Computed values

MgAg3ZnGa (P21/m); r2SCAN; L* value: 90; CIE a*: 2; colour coordinate b*: 2; chroma C*: 3
La7Ru2Ga2 (Imm2); r2SCAN; L* value: 81; CIE a*: 0.00; colour coordinate b*: 1; chroma C*: 1
S₂SeTa₂ (P2₁/m); r2SCAN; L* value: 65; CIE a*: -2; colour coordinate b*: -2; chroma C*: 3
Sc4TiTa3N8 (R-3m); r2SCAN; L* value: 90; CIE a*: -4; colour coordinate b*: 22; chroma C*: 22
Bi₄CaLa₂Y (P2/m); r²SCAN+rVV10; L* value: 63; CIE a*: 5; colour coordinate b*: -4; chroma C*: 7
Nb₂Pd₉Pt (P4/mmm); r2SCAN; L* value: 84; CIE a*: 0.00; colour coordinate b*: 0.00; chroma C*: 0.00
AsP₂Sn₃ (I4/mmm); r2SCAN; L* value: 87; CIE a*: -3; colour coordinate b*: -1; chroma C*: 3
Al₃InSr₂ (Cm); r2SCAN; L* value: 82; CIE a*: -3; colour coordinate b*: 0.00; chroma C*: 3
Pd₂SbSc (Fm3̄m); r2SCAN; L* value: 77; CIE a*: 3; colour coordinate b*: 17; chroma C*: 17
BaBi₃Pt (Pmn2₁); r²SCAN+rVV10; L* value: 76; CIE a*: 1; colour coordinate b*: 0.00; chroma C*: 1
Ag₃PdSn₄Sr₂ (P4̄m2); r2SCAN; L* value: 78; CIE a*: 10; colour coordinate b*: 18; chroma C*: 20
ScRhAu2 (I-4m2); r2SCAN; L* value: 78; CIE a*: 7; colour coordinate b*: -3; chroma C*: 8
SrCu6Sn6 (Immm); r2SCAN; L* value: 87; CIE a*: -1; colour coordinate b*: 1; chroma C*: 1
NiSb₂Sc (P4/nmm); r2SCAN; L* value: 81; CIE a*: -1; colour coordinate b*: 5; chroma C*: 5
GaIrRhSc (Pmmm); r2SCAN; L* value: 77; CIE a*: -3; colour coordinate b*: 0.00; chroma C*: 3
Co₂IrPt (R3̄m); r2SCAN; L* value: 86; CIE a*: 0.00; colour coordinate b*: 2; chroma C*: 2